First-principles data

Formula & Space group & Case & Theory & Remark & Formation energy [eV] \\
\hline
Ge2Si7C3 & Cm & neutral Si-site vacancy (site 7 of 7), 36-atom cell, chemical potentials of the pure elements & MS2 & doubtful: it includes the strain energy of another functional's geometry & 3.59 \\
ordered CdS0.5Se0.5 & P3m1 & neutral Cd-site vacancy (next to 1 S and 3 Se), 32-atom cell, chemical potentials of the pure elements & PBEsol & - & 3.29 \\
alpha-BeSO4 & - & neutral Be self-interstitial, 30-atom cell, chemical potentials of the pure elements & PBEsol & - & 0.15 \\
Ga6PdLa & P4/mmm & neutral Pd antisite on the Ga site (next to 3 Ga and 2 Pd), 32-atom cell, chemical potentials of the pure elements & SevenNet-l3i5 (machine-learned potential) & - & -0.58 \\
galena (PbS) & Fm-3m & neutral Pb vacancy, 32-atom cell, Pb-rich & PBE & doubtful & 2.47 \\
GaIn3N3As & P3m1 & neutral N-site vacancy (next to 4 In), 32-atom cell, chemical potentials of the pure elements & PET-OMat-S (machine-learned potential) & - & 0.18 \\
TiMgO3 & - & neutral Ti antisite on the Mg site in a sheet, 30-atom cell, chemical potentials of the pure elements & PBEsol & - & 0.77 \\
HfSnSe2Te2 & Pm & neutral Se vacancy (next to 1 Hf and 2 Sn), 24-atom cell, from the pure elements & PBE+D3(BJ) & - & 1.49 \\